When the gas-phase dissociative electron attachment e⁻ + W(CO)4 → W(CO)3⁻ + CO is calculated with PBE0-D3(BJ)//ωB97X-D3(BJ) (remark: not checked against measurements), the thermodynamic threshold energy at 0 K is 0.20 eV.
We ran r²SCAN on an O atom (bonded to 2 In and 2 Zn; 3.72 Å from the defect) at interstitial H (charge -1; as a hydroxyl; nearest metals Ga at 2.5 Å, Zn at 2.6 Å, Zn at 2.6 Å, In at 2.6 Å and Zn at 2.7 Å) in amorphous In-Ga-Zn oxide (In:Ga:Zn = 1:1:4) (remark: not checked against measurements; a learned potential made the glass; it may ionize in a larger cell; metals trap two of the electrons, and in HSE06 such forms are almost never as stable as charge +1; without the cell's charged background, about 0.2 eV higher per unit of positive charge; with the core hole its sign may differ) and found that its O 1s binding energy shift without final-state effects, relative to the O average in the defect-free film is 0.05 eV and its initial-state O 1s core-level shift (CLS) from the same atom's binding energy in the pristine structure is -0.05 eV.